Calculated properties

| formula | symmetry | case | theory | calculated smallest direct gap [eV] |
|---|---|---|---|---|
| B2NAs | P-4m2 | +2% biaxial strain in the (001) plane, other dimensions held | DFT-HSE06 | 0.860 |
| antifluorite Li2Se | Fm-3m | +1% biaxial strain in the (111) plane | DFT-PBEsol | 3.260 |